When interstitial O near the interface of amorphous SiO2 on amorphous InGaZnO4 (2.9 Å into the amorphous InGaZnO4 from interface 2, bonded to 2 O + 1 Zn at charge +2, bonded to 1 In + 1 Si + 2 Zn at charge -2) is calculated with r²SCAN (remark: one site in one model; the glass itself may hold the carrier; includes a wider rearrangement of the stack; not converged with the cell's size; an unsure charge correction; its depth differs with its charge; the same calculation in HSE06 missed its lab check), the transition level above valence band of amorphous InGaZnO4 (0/-2) is 0.95 eV. When interstitial oxygen near the interface between amorphous Al2O3 and the underlying amorphous InGaZnO4 (5.3 Å into the amorphous InGaZnO4 from interface 2, bonded to 1 Ga + 1 O + 1 Zn at charge +2, bonded to 1 Ga + 2 In at charge -2) is calculated with TASK (remark: one site in one model; the glass itself may hold the carrier; the same calculation in HSE06 missed its lab check), the transition level above valence band of amorphous InGaZnO4 (+1/0) is 0.58 eV.